First-principles data

Within rev-vdW-DF2, decomposition of adsorbed CC(O)CHCO to adsorbed OCCHCO and adsorbed atomic carbon on the Co(0001) surface (remark: not checked against measurements) is found to have an energy change of the surface reaction, each species adsorbed on its own of -0.10 eV.
Within optB88-vdW//r²SCAN+rVV10, the reaction O-H* + Hf(NMe2)4 → O-Hf(NMe2)3* + HNMe2 (Hf(NMe2)4 = tetrakis(dimethylamido)hafnium) at a full inhibitor layer of CF3COOH (bound by CF3COOH + OH* → C2O2F3* + H2O; 4.2 per nm²), less one molecule per cell, on a-HfO2 (6.7 OH/nm²) (in-plane cell area 1.19 nm²) (remark: not checked against measurements; one patch of a glass that a learned potential made) is found to have a reaction energy before product desorption, relative to the separated reactants of -1.38 eV and a ΔE, separated reactants → separated products of -0.92 eV.
The reaction C3H7Si* → C3H7* + Si* at a full inhibitor layer of trichloro(propyl)silane (bound by Si(nPr)Cl3 → SiC3H7* + 3 Cl*; 1.3 per nm²) on bare W(110) surface (in-plane cell area 1.48 nm²) was studied in r²SCAN+rVV10 (remark: this method missed its lab check on layers' densities and losses; the products may lie far above their lowest places), where its reaction energy with products adsorbed equals 1.35 eV.
the elementary step cyclo-C5* → CCCCC* on the Rh(111) surface (ring-C5: a ring of bare carbon atoms) was studied in rev-vdW-DF2 (remark: not checked against measurements), where its energy change of the surface reaction, each species adsorbed on its own equals -1.61 eV.
the splitting of surface-bound SiN into adsorbed nitrogen and silicon atoms on Ir(111) was studied in r²SCAN+rVV10//rev-vdW-DF2 (remark: not checked against measurements), where its energy change of the surface reaction, each species adsorbed on its own equals -0.79 eV.
Within rev-vdW-DF2, Ti(NH2)Cl* → Ti(NH)Cl* + H* on N/Ti-terminated TiN(100) (remark: this method puts whole depositions too far uphill) is found to have an energy change of the surface reaction, each species adsorbed on its own of 0.68 eV.
The reaction Ru(tmm)(CO)3 → C7H5O3Ru* + H* (by C-H scission; Ru(tmm)(CO)3 = tricarbonyl(trimethylenemethane)ruthenium) at a full inhibitor layer of C6H6 (bound by C6H6 → C6H6*; 2.5 per nm²) on bare Ru(0001) surface (in-plane cell area 1.57 nm²) was studied in r²SCAN+rVV10 (remark: not checked against measurements; includes a rearrangement of the surface; the inhibitors move aside, over an unknown barrier), where its reaction energy before product desorption, relative to the separated reactants equals -2.38 eV.
the H-transfer step from adsorbed SiH3 to the Mo(110) surface, SiH3* → SiH2* + H* was studied in rev-vdW-DF2 (remark: not checked against measurements), where its energy change of the surface reaction, each species adsorbed on its own equals -0.40 eV.
Within r²SCAN+rVV10//rev-vdW-DF2, the decomposition of adsorbed Ta(CH3C(CH2)CH3)(CH3)3Cl into adsorbed Ta(CH3)3Cl and adsorbed CH3C(CH2)CH3 on the Al-terminated (110) surface of Al3Ta (remark: this method puts whole depositions too far uphill) is found to have an energy change of the surface reaction, each species adsorbed on its own of -1.17 eV.
Within RPBE//rev-vdW-DF2, the reaction Al(Me-amd)Cl* → AlCl* + Me-amd* on Al/Co-terminated CoAl(110) (Me-amd: N,N'-dimethylacetamidinate) (remark: this method puts whole depositions too far uphill) is found to have an energy change of the surface reaction, each species adsorbed on its own of 0.30 eV.
Within ωB97M-V//r²SCAN+rVV10, the reaction SiMe2(nOct)(NMe2) → SiMe2(nOct)* + NMe2* (SiMe2(nOct)(NMe2) = (dimethylamino)dimethyl(octyl)silane) on a-Al2O3 (7.2 OH/nm²) (in-plane cell area 2.22 nm²) (remark: not checked against measurements; one patch of a glass that a learned potential made; other bonds change too; the slab has a lower form) is found to have a reaction energy before product desorption, relative to the separated reactants of -0.72 eV.
the reaction SiCl3I* → SiCl3* + I* on Si-terminated Mo3Si(110) was studied in optB88-vdW//rev-vdW-DF2 (remark: not checked against measurements; an adsorbed state has a lower form, perhaps behind a barrier), where its energy change of the surface reaction, each species adsorbed on its own equals -1.41 eV.
Within r²SCAN+rVV10//rev-vdW-DF2, the reaction Al(dmap)Cl* → Al(dmap)* + Cl* on Al-terminated θ-CuAl2(001) (dmap: 1-dimethylamino-2-propoxide) (remark: this method puts whole depositions too far uphill) is found to have an energy change of the surface reaction, each species adsorbed on its own of 0.44 eV.
Within r²SCAN+rVV10, the reaction Si-H + HF → Si-F + H2 of one molecule with one Si-H bond in silicon-rich hydrogenated amorphous silicon nitride (SiN:H) with 13% H (modelled as Si52N56H16) (mean over 3 typical bonds) (remark: this method missed its lab check on reaction energies; the glass is a bond-switching model) is found to have a ΔE_rxn (vs. free molecule + empty glass, by-product removed to the gas phase, negative = favourable) of -1.43 eV.
Within optB88-vdW//rev-vdW-DF2, cleavage of iodine from surface-bound SiF2I2, with SiF2I and I both staying adsorbed, on tetragonal MoSi2(112) terminated by silicon (remark: not checked against measurements) is found to have an energy change of the surface reaction, each species adsorbed on its own of -1.46 eV.
The reaction Si-H + HCl → Si-Cl + H2 of one molecule with one Si-H bond in hydrogenated amorphous silicon carbide (SiC:H) with 42% H (modelled as Si40C44H60) (at one 1.48 Å bond picked as typical, with the attacked Si bonded to H at 1.48, C at 1.85, C at 1.87 and C at 1.89 Å, and the leaving H to 1 Si) was studied in r²SCAN+rVV10 (remark: this method missed its lab check on reaction energies; the glass is a bond-switching model), where its ΔE_rxn (vs. free molecule + empty glass, by-product removed to the gas phase, negative = favourable) equals -0.57 eV.